DFT results

Ag2Cd2Ga2Se5Te (P1); PBEsol; formation energy referenced to the Cc phases of AgCdGaTe3 and AgCdGaSe3: -0.786 meV/atom
AgCdGaTeSe2 (Cc); r2SCAN; formation energy referenced to the Cc phases of AgCdGaTe3 and AgCdGaSe3: 16.18 meV/atom